First-principles data

## RbHgF2Br (space group P21/m)
SCAN+rVV10 results
mean electron effective mass: 0.63 electron masses

## ordered Mg0.5Cd0.5Te(010) (space group #12), 4.2 Å film
r2SCAN+D4+SOC results
remark: doubtful: it includes the strain energy of another functional's geometry
surface energy: 0.38 J/m²

## W5Si3 (space group C2/c)
r²SCAN results
lattice constant b: 9.616 Å
lattice constant c: 4.943 Å

## FePdAl2 (space group P4/mmm), (110) surface, 6.2 Å film
AM05 results
net magnetic moment: 0.38 μB per atom